crystal, symmetry, system, theory, remark, maximum local spin moment [Bohr magnetons]
B1 C31, -, atomically thin sheet, WC, doubtful, 0.048
O3 Si1 Zn1, "C2/m, monoclinic", "V_Zn^{0}, 30 atoms per supercell", vdW-DF2, -, 0.311